Calculated properties

ordered Ga₀.₇₅Al₀.₂₅P (P4̄3m), chlorine at an interstitial site (Clᵢ), alloy with an ordered atomic arrangement / r2SCAN / chlorine Bader net charge at a total defect charge of +1 -0.77 e / chlorine Bader net charge at a total defect charge of -1 -0.86 e